atomic F adsorbed on bare Ge(111), with adatoms and rest atoms (2×2), coverage 0.60 per nm² by r²SCAN+rVV10 (remark: the gap nearly closes, so it's sensitive to the cell and method) → shortest F-Ge bond length between adsorbate and surface 1.77 Å